Q: What does r2SCAN give for bromine hopping between interstitial positions in MoN (Pnma) (kick-out geometry at rest (Br replaces N, which is ejected), at the highest saddle point of 3D diffusion, nearest neighbours 6 N + 4 Mo, N and Mo host atoms relaxed off their sites)?
A: The Bader charge of Br is -0.27 e and the Bader volume of Br is 14.6 Å³.

Q: What does r2SCAN give for an extra Br atom in amorphous WSi2 (in one cell, at the most stable site, with nearby atoms W 2.55, W 2.59, Si 2.86, W 2.96 Å away) (remark: a most stable site has a host atom moved to another place, and a lower one may have been missed; a learned potential made the glass)?
A: The Bader charge of Br is -0.52 e, the rough partial volume of Br is 18.3 Å³ and the largest displacement of a host atom (one of Si) is 3.26 Å.

Task: estimate the r2SCAN result for interstitial Br in Al3Sc (Pm-3m) (most stable site, Br takes a site of Al and pushes that atom out, Br next to 9 Al and 4 Sc, host Al displaced off the lattice sites).
Answer: Bader charge of Br -1.09 e and Bader volume of Br 23.7 Å³

Q: What does r2SCAN give for bromine at an interstitial site in AlIr (Pm-3m) (additional low-energy Br_i geometry, neighbours Al ×2 and Ir ×4, nearest pristine-lattice Al site at 1.57 Å) (remark: the real crystal is probably full of vacancies, unlike this ideal one)?
A: The Bader charge of Br is -0.72 e and the Bader volume of Br is 15.5 Å³.

Task: estimate the r2SCAN on r2SCAN+rVV10 geometries result for a Br atom (bonded to Al of the surface; accepting an H bond from O) of reacted HBr (split into Br (on Al) and H (on O)) on clean α-Al2O3(1-102) (surface coverage 0.82 nm⁻²) (remark: other products may be lower).
Answer: Bader charge of Br (ground state) -0.78 e, Bader charge of Br (with the core hole, counting its charge) 0.04 e and adsorbate's gain of Bader electrons with the core hole (which overstates the charge transfer) 0.18

Q: What does r2SCAN give for bromine at an interstitial site in NTa (P-62m) (ground-state site, kick-out geometry with Br on the N site, Br neighbors: 5 Ta and 4 N, matrix N shifted off-lattice)?
A: The Bader charge of Br is -0.78 e and the Bader volume of Br is 16.1 Å³.